Simulation summary

At the DFT-PBEsol level, tetragonal Sn2Ga2SrBa (P4mm) shows an unscreened plasma energy averaged over polarisation directions of 3.708 eV, an ω_p (basal plane) of 4.326 eV, a ħω_p,c of 1.957 eV, an orientation-averaged ρλ product of 21.41 10⁻¹⁶ Ω m², a basal-plane resistivity scaling figure of merit (ρ_0λ) of 16.90 10⁻¹⁶ Ω m² and an out-of-plane (c-axis) ρλ product of 46.01 10⁻¹⁶ Ω m². At the DFT-r2SCAN level, orthorhombic AgPt2Y2 (Immm) (on the lattice of Y2Pt2Cu) shows an unscreened plasma energy averaged over polarisation directions of 3.685 eV and an orientation-averaged ρλ product of 18.29 10⁻¹⁶ Ω m². At the DFT-r2SCAN level, cubic Zr3ScC (Pm-3m) (on the lattice of ScZr3O) shows an unscreened plasma energy averaged over polarisation directions of 3.927 eV and an orientation-averaged ρλ product of 11.38 10⁻¹⁶ Ω m². According to DFT-PBEsol, orthorhombic ZnAuNb (Cmcm) (remark: doubtful) has an unscreened plasma energy averaged over polarisation directions of 3.304 eV and an orientation-averaged ρλ product of 14.70 10⁻¹⁶ Ω m². At the DFT-PBEsol level, cubic W4NbZr (F-43m) shows an unscreened plasma energy averaged over polarisation directions of 4.811 eV, an orientation-averaged ρλ product of 12.87 10⁻¹⁶ Ω m², a polycrystalline Poisson's ratio ν (Hill average) of 0.329, a polycrystalline longitudinal sound velocity of 5.067 km s⁻¹, a transverse elastic wave velocity in the polycrystal of 2.561 km s⁻¹ and a Debye temperature Θ_D from the average sound velocity of 328.4 K. According to DFT-PBEsol, ZrTa2TiSi2 (Cm) (remark: doubtful) has an unscreened plasma energy averaged over polarisation directions of 3.837 eV. At the DFT-r2SCAN level, ZnSn3 (I4/mmm) shows an unscreened plasma energy averaged over polarisation directions of 10.21 eV, an ω_p (basal plane) of 10.38 eV, a ħω_p,c of 9.845 eV, an orientation-averaged ρλ product of 6.964 10⁻¹⁶ Ω m², a basal-plane resistivity scaling figure of merit (ρ_0λ) of 6.747 10⁻¹⁶ Ω m² and an out-of-plane (c-axis) ρλ product of 7.442 10⁻¹⁶ Ω m². According to DFT-r2SCAN, tetragonal Sn2InAu (P4/mmm) has an unscreened plasma energy averaged over polarisation directions of 7.645 eV, an ω_p (basal plane) of 8.016 eV, a ħω_p,c of 6.843 eV, an orientation-averaged ρλ product of 10.28 10⁻¹⁶ Ω m², a basal-plane resistivity scaling figure of merit (ρ_0λ) of 9.704 10⁻¹⁶ Ω m² and an out-of-plane (c-axis) ρλ product of 11.65 10⁻¹⁶ Ω m². At the DFT-r2SCAN level, tetragonal AgMgBa (P4/nmm) shows an unscreened plasma energy averaged over polarisation directions of 4.090 eV, an ω_p (basal plane) of 4.723 eV, a ħω_p,c of 2.359 eV, an orientation-averaged ρλ product of 16.47 10⁻¹⁶ Ω m², a basal-plane resistivity scaling figure of merit (ρ_0λ) of 12.60 10⁻¹⁶ Ω m² and an out-of-plane (c-axis) ρλ product of 42.77 10⁻¹⁶ Ω m². According to DFT-r2SCAN, Cu5Ag (P-6m2) has an unscreened plasma energy averaged over polarisation directions of 8.632 eV, an ω_p (basal plane) of 8.720 eV, a ħω_p,c of 8.453 eV, an orientation-averaged ρλ product of 7.315 10⁻¹⁶ Ω m², a basal-plane resistivity scaling figure of merit (ρ_0λ) of 6.953 10⁻¹⁶ Ω m² and an out-of-plane (c-axis) ρλ product of 8.165 10⁻¹⁶ Ω m². According to DFT-PBEsol, cubic InNi2 (Fd-3m) has an unscreened plasma energy averaged over polarisation directions of 4.242 eV, an orientation-averaged ρλ product of 7.636 10⁻¹⁶ Ω m², a polycrystalline Poisson's ratio ν (Hill average) of 0.394, a polycrystalline longitudinal sound velocity of 4.649 km s⁻¹, a transverse elastic wave velocity in the polycrystal of 1.941 km s⁻¹ and a Debye temperature Θ_D from the average sound velocity of 275.0 K. At the DFT-PBEsol level, orthorhombic Al2CdBaSi (Imm2) (remark: doubtful) shows an unscreened plasma energy averaged over polarisation directions of 3.119 eV and an orientation-averaged ρλ product of 32.27 10⁻¹⁶ Ω m². According to DFT-PBEsol, ScZrRuZn (F-43m) has an unscreened plasma energy averaged over polarisation directions of 4.106 eV, an orientation-averaged ρλ product of 11.61 10⁻¹⁶ Ω m², a polycrystalline Poisson's ratio ν (Hill average) of 0.365, a polycrystalline longitudinal sound velocity of 5.110 km s⁻¹, a transverse elastic wave velocity in the polycrystal of 2.357 km s⁻¹ and a Debye temperature Θ_D from the average sound velocity of 306.6 K. At the DFT-PBEsol level, tetragonal Nb2YGe2 (I4/mmm) shows an unscreened plasma energy averaged over polarisation directions of 4.114 eV, an ω_p (basal plane) of 4.572 eV, an orientation-averaged ρλ product of 19.14 10⁻¹⁶ Ω m², a basal-plane resistivity scaling figure of merit (ρ_0λ) of 16.29 10⁻¹⁶ Ω m² and an out-of-plane (c-axis) ρλ product of 29.46 10⁻¹⁶ Ω m². At the DFT-PBEsol level, trigonal Y2LaNO2 (P-3m1) (on the lattice of LaSc2NO2) shows an unscreened plasma energy averaged over polarisation directions of 5.139 eV, an ω_p (basal plane) of 5.298 eV, a ħω_p,c of 4.806 eV, an orientation-averaged ρλ product of 14.93 10⁻¹⁶ Ω m², a basal-plane resistivity scaling figure of merit (ρ_0λ) of 13.81 10⁻¹⁶ Ω m² and an out-of-plane (c-axis) ρλ product of 17.81 10⁻¹⁶ Ω m². At the DFT-PBEsol level, tetragonal In2ZnAl3 (P4/mmm) shows an unscreened plasma energy averaged over polarisation directions of 11.27 eV, an ω_p (basal plane) of 11.43 eV, a ħω_p,c of 10.92 eV, an orientation-averaged ρλ product of 5.906 10⁻¹⁶ Ω m², a basal-plane resistivity scaling figure of merit (ρ_0λ) of 5.738 10⁻¹⁶ Ω m² and an out-of-plane (c-axis) ρλ product of 6.274 10⁻¹⁶ Ω m².